rock salt HfC in #225, (001) facet, 9.3 Å film by r²SCAN => work function 4.01 eV [measured: HfC (Fm-3m): work function = 3.47 eV (298 K)]
hexagonal CdS, (11$\bar{2}$0) facet, 4.1 Å film by GGA-PBEsol => electron affinity χ 3.81 eV [measured: CdS (P63mc): electron affinity = 4.5 eV (n-type)]
marcasite-type NiAs$_2$, Co$_{\mathrm{Ni}}$, 1 in 8 by GGA-PBEsol => D(E) averaged from about 0.4 eV below to about 0.4 eV above E$_F$ 0.356 states/eV per atom
Ti$_5$VC$_6$ in #12, (010) facet, 9.0 Å film by GGA-PBE => work function 3.33 eV
ordered Sn$_{0.5}$Ge$_{0.5}$O$_2$ in #65, neutral V$_{\mathrm{Sn}}$, 24-atom cell by GGA-PBEsol (remark: doubtful) => net spin magnetic moment per cell 3.965 μB
ordered MoSe$_{0.5}$Te$_{1.5}$ in #156, neutral Te$_{\mathrm{i}}$, 24-atom cell by rev-vdW-DF2 (remark: doubtful: the cells may differ in a second way, such as a distortion that only some of them made, so their differences needn't come from the stated change) => displacement d$_{max}$ of the most displaced host atom 2.947 Å
In2AlN3 in Cmc21, neutral Al vacancy, 24-atom cell by PBE0 => calculated largest energy gap near the Fermi level 1.778 eV, calculated occupied-unoccupied gap 1.778 eV, net spin magnetic moment per cell 3 μB, maximum local spin moment 0.558 μB
ordered Sn$_{0.25}$Si$_{0.25}$Ge$_{0.5}$ in #156 by PET-OMAD-S (machine-learned potential) => atomic volume 24.7 A^3/atom
Sn3Ge3C2 in R3m by LDA => atomic volume 20.2 A^3/atom
Ge$_2$Ti$_2$Te$_5$ in #164, Al$_{\mathrm{Ge}}$, 25% Al by rev-vdW-DF2 => lattice parameter a 3.904 Å, c lattice constant 17.62 Å, ⟨d$_{NN}$⟩ (dopant site, 6-fold coordination) 2.902 Å, relative variation of the volume per atom -0.140 %
TaSiC$_2$ in #186 by AM05 => D(E) averaged from about 0.4 eV below to about 0.4 eV above E$_F$ 0.338 states/eV per atom
MgCu in #99, neutral Mg$_{\mathrm{Cu}}$ (13-fold site), 24-atom cell by GGA-PBEsol => D(E) averaged from about 0.4 eV below to about 0.4 eV above E$_F$ 0.307 states/eV per atom